Computed values

| Formula | Space group | System | Theory | Remark | Result | experimental value |
|---|---|---|---|---|---|---|
| Ge2N2O | Imm2 | - | HSE06@PBE | - | calculated band gap 4.12 eV | - |
| Fe2Co3Cu3 | P4mm | - | PBE | - | magnetic moment 1.27 μB/atom | - |
| Ga2AlN3 | R3 | - | PBEsol | doubtful: it includes the strain energy of another functional's geometry | formation energy -0.83 eV/atom | - |
| CaCdMo2O8 | I-4 | - | PBEsol | doubtful | hole mass (harmonic mean over directions) 2.164 m_e | - |
| CoAgAl | I4mm | -1.6% uniaxial strain along [001] | PBE | - | mean Fermi velocity 4.330 10⁵ m/s; energy relative to the unstrained cell 0.808 meV/atom; uniaxial stress, positive in tension -1.196 GPa | - |
| Nb3CB2 | Amm2 | - | PET-OMAD-S (machine-learned potential) | - | bulk modulus 225 GPa | - |
| Mg2CdZnO4 | P3m1 | P3m1 ordering, 10% unlike pairs | MACE-MPA-0 (machine-learned potential) | - | volume 13.3 Å³/atom | - |
| Ba2CuTeO6 | I4/mmm | biaxially strained by +1% in the (110) plane | PBEsol | - | largest spin moment on one atom 0.576 μB; energy relative to the unstrained cell 0.844 meV/atom; mean in-plane stress, positive in tension 1.260 GPa | - |
| CuTe2Br | - | sheet | PBEsol | without LO-TO splitting | highest zone-center phonon 189 cm-1 | - |
| zinc-blende FeN | - | - | LDA | - | lattice constant a 4.140 Å; density 6.537 g/cm³; mean distance to the nearest neighbour 1.793 Å | a = 4.33 Å (γ″, zincblende) |
| Rb3Mg2FeF9 | P6_3/mmc | - | PBE+U | - | magnetic moment 0.27 μB/atom | - |
| SrSi2 | P-3m1 | - | r2SCAN | - | density of states within about 0.2 eV of the Fermi level 0.172 states/eV per atom; mean Fermi velocity 6.462 10⁵ m/s | - |
| CoAgAl2 | P4/mmm | biaxially strained by -2.4% in the (001) plane | PBEsol | without LO-TO splitting | highest zone-center phonon 338 cm-1 | - |
| BN | Fm-3m | - | WC | - | calculated band gap 1.22 eV | BN (hexagonal, P63/mmc): band gap = 6.4 eV (approximate) |
| Al2Sc3N5 | Immm | - | PBE | - | hole mass (harmonic mean over directions) 0.414 m_e | - |
| B2CS | R3m | at a pressure of 3 GPa | PBEsol | doubtful | lattice constant c 14.59 Å | - |
| Na6S5O | P3 | - | WC | doubtful | hole mass (harmonic mean over directions) 2.275 m_e | - |
| HfTaCSi | P4/mmm | - | MACE-MPA-0 (machine-learned potential) | - | elastic constant C44 70.74 GPa; Poisson's ratio (Hill average) 0.263; longitudinal speed of sound in a polycrystal 5.401 km/s; transverse speed of sound in a polycrystal 3.062 km/s; elastic Debye temperature 412.7 K | - |
| In2Ga2Se3Te | P3m1 | -0.8% biaxial strain in the (0001) plane | PBE+D3 | - | calculated smallest direct gap 0.414 eV | - |
| VPtS4 | P2/m | - | LDA (VWN) | - | magnetic moment 0.17 μB/atom | - |
| YAl4N5 | I4/m | - | r2SCAN+rVV10 | - | hole mass (harmonic mean over directions) 0.459 m_e | - |
| MoSeTe | P-6m2 | - | PW91 | - | electron effective mass 0.71 m_e | - |
| RhCu3 | R-3m | on the lattice of NiCu3 | PBE | - | density of states within about 0.2 eV of the Fermi level 0.639 states/eV per atom; mean Fermi velocity 4.441 10⁵ m/s | - |
| PtNi3GeSi3 | Pm | +2.4% biaxial strain in the (010) plane | PET-OMat-S (machine-learned potential) | - | energy relative to the unstrained cell 4.965 meV/atom; mean in-plane stress, positive in tension 2.593 GPa | - |